DFT results

We ran HSE06 hybrid DFT on Co_Mo point defect in suspended monolayer 2H-MoS₂ (remark: a hybrid suits the metal reservoir poorly; not checked against measurements) and found that its uncharged-defect formation energy (μ_Co from hcp Co, μ_Mo from bcc Mo) is 4.47 eV. We ran rev-vdW-DF2 on Se_S point defect in suspended monolayer 2H-WS₂ (remark: not checked against measurements) and found that its neutral formation energy referenced to solid Se and α-S is 0.50 eV. We ran HSE06 hybrid DFT on a 2% biaxially stretched free-standing 2H-WSe₂ monolayer containing one selenium monovacancy (remark: not checked against measurements) and found that its ΔEf (q = 0, solid Se reference) is 3.30 eV, its formation energy of the neutral defect under W-rich conditions is 2.35 eV and its formation energy of the neutral defect under Se-rich conditions is 3.30 eV.